compound  space group  system  method  remark  dipole moment per step-edge period μ_step (positive for a work function decrease) [D]
Co  P63/mmc  step edge parallel to [0001] between (10-10) terraces, monolayer-high step on the unreconstructed (3-1-20) vicinal surface, 6.1 Å wide terraces with closely spaced top two planes, edge termination second lowest in PBEsol energy, with 5-fold coordinated Co as its least coordinated atom  RPBE on rescaled PBEsol geometries  such dipoles came out smaller than the few measured ones  0.320